CsPb3Bi in I4mm by DFT-r2SCAN → formation energy -0.25 eV/atom
Hg3BeS4 in I-42m by DFT-HSE06 → lattice thermal conductivity along a at 300 K by the Boltzmann equation in HSE06 1.25 W/(m K), lattice thermal conductivity along b at 300 K by the Boltzmann equation in HSE06 1.25 W/(m K), lattice thermal conductivity along c at 300 K by the Boltzmann equation in HSE06 1.08 W/(m K), free path beyond which half of the heat is carried at 300 K by the Boltzmann equation in HSE06 62.3 nm, mean lattice thermal conductivity with one isotope of each element at 300 K by the Boltzmann equation in HSE06 1.20 W/(m K), share of the heat-carrying phonons' scattering that is by four-phonon collisions at 300 K by the Boltzmann equation in HSE06 28.5 %
Pd5TlP in P4/mmm by DFT-r2SCAN → density 11.46 g/cm³, energy above competing phases -39 meV/atom, cohesive energy 4.15 eV/atom, states at Fermi level 0.15 per eV per atom
Sc2TaC2 in C2/c by DFT-r2SCAN → density 6.73 g/cm³, energy above competing phases -14 meV/atom, cohesive energy 6.97 eV/atom, states at Fermi level 0.32 per eV per atom
β-VO(SO4) in Pnma by r2SCAN+rVV10 → lowest optical vibration at Γ 53 cm⁻¹
ErSiO in P-3m1 by r2SCAN+rVV10 → formation energy -2.18 eV/atom
CaHoV2O6 in Pc by r2SCAN+U → bulk modulus 195 GPa
α-Bi2O3 in P21/c by the Bethe-Salpeter equation for an X-ray absorption spectrum (on r2SCAN's bands) (remark: at one of O's 3 sites) → cross-section at the first peak of the O K edge by the Bethe-Salpeter equation 2.12 Mb
Cu2NiTeO6 in I212121 by Slack's formula on r2SCAN+U's elastic constants → lattice thermal conductivity at 300 K by Slack's formula 2.4 W/(m K)
Ni2In3 in P-3m1 by DFT-r2SCAN → spin polarisation of the current, negative for the minority spin 0.00 %, lowest plasma frequency of any direction 4.28 eV, highest plasma frequency of any direction 5.54 eV, resistivity times mean free path 14.7 10⁻¹⁶ Ω m², resistivity times mean free path, along the best axis 12.9 10⁻¹⁶ Ω m², resistivity times mean free path, along the worst axis 20.2 10⁻¹⁶ Ω m²
Mg2NbN3 in C2/c by DFT-r2SCAN → lattice thermal conductivity in its best direction at 300 K by the Boltzmann equation in r2SCAN 31.97 W/(m K), mean lattice thermal conductivity with one isotope of each element at 300 K by the Boltzmann equation in r2SCAN 20.22 W/(m K), share of the heat-carrying phonons' scattering that is by four-phonon collisions at 300 K by the Boltzmann equation in r2SCAN 4.3 %, free path beyond which half of the heat is carried at 300 K by the Boltzmann equation in r2SCAN 107.3 nm, lattice thermal conductivity along a at 300 K by the Boltzmann equation in r2SCAN 27.28 W/(m K), lattice thermal conductivity along b at 300 K by the Boltzmann equation in r2SCAN 13.96 W/(m K)
Fe3Al2Si3 in P-1 by strained cells' levels (r2SCAN, without spin-orbit coupling) → holes' deformation potential 2.8 eV